At the rev-vdW-DF2 level, Si6Ge5Sn in P3m1 shows a DOS within ~0.4 eV of E_F of 0.070 states/eV per atom.
At the DFT-PBEsol level, alpha-Ti in P63/mmc shows a density of states at the Fermi energy of 0.963 states/eV per atom and an energy relative to the P6/mmm phase of 13.58 meV per atom.
At the MACE-MPA-0 (machine-learned potential) level, MnCoNi6 in P4/mmm (remark: without LO-TO splitting) shows a highest phonon wavenumber at q = 0 (without LO–TO splitting) of 256 cm⁻¹.
According to PBE+D3(BJ), 1T-hafnium(IV) selenide has an elastic stiffness coefficient c33 of 46.48 GPa and an elastic stiffness coefficient c44 of 14.44 GPa.